Calculated properties

W5NbTa2C2N6 [I4mm]; PET-OMAD-S (machine-learned potential) (remark: doubtful: it relaxed to a cell whose proportions differ from the given one's by over 8%); aggregate shear-wave velocity V_S 2.810 km s⁻¹; Debye temperature Θ_D from the average sound velocity 428.2 K
ordered Cu2MnSi0.5Ge0.5S4 [Pm]; MACE-MPA-0 (machine-learned potential); aggregate shear-wave velocity V_S 2.531 km s⁻¹; Debye temperature Θ_D from the average sound velocity 316.7 K
Mg2Hg2Se3S [Fmm2]; PET-OMat-S+D3(BJ) (machine-learned potential); aggregate shear-wave velocity V_S 1.569 km s⁻¹; Debye temperature Θ_D from the average sound velocity 176.4 K
V4Fe4BiSb3 [P-43m]; DFT (r2SCAN); aggregate shear-wave velocity V_S 2.624 km s⁻¹; Debye temperature Θ_D from the average sound velocity 347.2 K
ScCdZnCuS4 [I-4]; PET-OMat-S+D3(BJ) (machine-learned potential); aggregate shear-wave velocity V_S 2.003 km s⁻¹; Debye temperature Θ_D from the average sound velocity 243.6 K
ordered Mg1.5Cd0.5PbO4 [R-3m]; MACE-MPA-0 (machine-learned potential); aggregate shear-wave velocity V_S 2.643 km s⁻¹; Debye temperature Θ_D from the average sound velocity 374.2 K
ordered In0.75Ga0.25N [P-43m]; DFT (PBE); aggregate shear-wave velocity V_S 3.039 km s⁻¹; Debye temperature Θ_D from the average sound velocity 410.7 K
ordered Al0.75In0.25P [P-43m]; SevenNet-0 (machine-learned potential); aggregate shear-wave velocity V_S 3.321 km s⁻¹; Debye temperature Θ_D from the average sound velocity 394.4 K
Ta2Nb3Mo [P-3m1]; PET-OMat-S (machine-learned potential); aggregate shear-wave velocity V_S 1.454 km s⁻¹; Debye temperature Θ_D from the average sound velocity 188.6 K
ordered NiGe0.5Si0.5 [Pmm2]; DFT (PBEsol); aggregate shear-wave velocity V_S 2.444 km s⁻¹; Debye temperature Θ_D from the average sound velocity 358.1 K
Cu3Au-type AuAg3; EAM (force field); aggregate shear-wave velocity V_S 1.634 km s⁻¹; Debye temperature Θ_D from the average sound velocity 213.9 K
CoNiTi2O6 [R3]; PET-OMat-S (machine-learned potential) (remark: not the ground state); aggregate shear-wave velocity V_S 3.875 km s⁻¹; Debye temperature Θ_D from the average sound velocity 590.0 K
ordered In0.5Al0.5P0.5Sb0.5 [Pm]; DFT (PBE); aggregate shear-wave velocity V_S 2.556 km s⁻¹; Debye temperature Θ_D from the average sound velocity 278.9 K
K4SbP2 [Cmcm]; PET-MAD-S 1.6 (machine-learned potential); aggregate shear-wave velocity V_S 2.199 km s⁻¹; Debye temperature Θ_D from the average sound velocity 226.8 K
B6N3As2P [P31m]; MACE-MPA-0 (machine-learned potential); aggregate shear-wave velocity V_S 4.639 km s⁻¹; Debye temperature Θ_D from the average sound velocity 724.2 K
ordered In0.2Ga0.2Al0.6As [Cm]; SevenNet-l3i5 (machine-learned potential); aggregate shear-wave velocity V_S 2.620 km s⁻¹; Debye temperature Θ_D from the average sound velocity 298.2 K
Sr4Te3S [Pm-3m]; MACE-MPA-0 (machine-learned potential); aggregate shear-wave velocity V_S 2.248 km s⁻¹; Debye temperature Θ_D from the average sound velocity 225.7 K
ordered Mo0.5W0.5PO5 [P4mm]; PET-OMat-S (machine-learned potential); aggregate shear-wave velocity V_S 3.753 km s⁻¹; Debye temperature Θ_D from the average sound velocity 541.5 K
ordered Al0.75In0.25As [P-43m]; DFT (PBE); aggregate shear-wave velocity V_S 2.929 km s⁻¹; Debye temperature Θ_D from the average sound velocity 332.0 K
MgCaSr2C4O12 [Pm]; SevenNet-l3i5 (machine-learned potential); aggregate shear-wave velocity V_S 2.735 km s⁻¹; Debye temperature Θ_D from the average sound velocity 397.5 K
Ti2GeO6 [C2]; rigid-ion Morse (force field); aggregate shear-wave velocity V_S 2.663 km s⁻¹; Debye temperature Θ_D from the average sound velocity 337.1 K
Al3Ti4Si4Ge [C2]; PET-OMat-S (machine-learned potential); aggregate shear-wave velocity V_S 3.927 km s⁻¹; Debye temperature Θ_D from the average sound velocity 524.8 K
Ca2SiCO6 [R32]; DFT (PBE); aggregate shear-wave velocity V_S 3.364 km s⁻¹; Debye temperature Θ_D from the average sound velocity 469.5 K
CoTi5 [R-3m]; MEAM (force field) (remark: doubtful: it relaxed to a cell whose proportions differ from the given one's by over 8%); aggregate shear-wave velocity V_S 3.394 km s⁻¹; Debye temperature Θ_D from the average sound velocity 446.2 K
Cs2Y2Hg2Se3S3 [Cm]; MACE-MPA-0 (machine-learned potential); aggregate shear-wave velocity V_S 1.546 km s⁻¹; Debye temperature Θ_D from the average sound velocity 162.1 K
Cd6Se2STe3 [P31m]; DFT (PBEsol); aggregate shear-wave velocity V_S 1.582 km s⁻¹; Debye temperature Θ_D from the average sound velocity 169.9 K
ordered AlP0.5As0.25Sb0.25 [Pmm2]; GFN1-xTB (tight binding); aggregate shear-wave velocity V_S 2.870 km s⁻¹; Debye temperature Θ_D from the average sound velocity 340.5 K
AlScGaInO6 [Cm]; MACE-MPA-0+D3(BJ) (machine-learned potential); aggregate shear-wave velocity V_S 2.807 km s⁻¹; Debye temperature Θ_D from the average sound velocity 413.2 K
ordered K2NaAlAs1.5P0.5 [Cm]; PET-OMat-S (machine-learned potential); aggregate shear-wave velocity V_S 2.395 km s⁻¹; Debye temperature Θ_D from the average sound velocity 261.4 K
ordered Na0.75Li0.25H [Pm-3m]; DFT (PBEsol); aggregate shear-wave velocity V_S 4.201 km s⁻¹; Debye temperature Θ_D from the average sound velocity 593.1 K
SnSiGe2O8 [Imm2]; MACE-MPA-0+D3(BJ) (machine-learned potential); aggregate shear-wave velocity V_S 4.605 km s⁻¹; Debye temperature Θ_D from the average sound velocity 712.1 K
ordered In1.5Ga0.5S3 [R3]; PET-OMat-S (machine-learned potential); aggregate shear-wave velocity V_S 2.208 km s⁻¹; Debye temperature Θ_D from the average sound velocity 264.7 K